Simulation summary

Crystal  Symmetry  Case  Theory  Remark  Result
ZrTiS2  Pmmn  2 + 2 superlattice  GFN1-xTB (tight binding)  doubtful: it relaxed to a cell whose proportions differ from the given one's by over 8%  DOS near EF (about ±0.4 eV) 2.552 states/eV per atom
HgAs2  P63/mmc  -  DFT-HSE06  doubtful: it includes the strain energy of another functional's geometry  E_f 0.1 eV per atom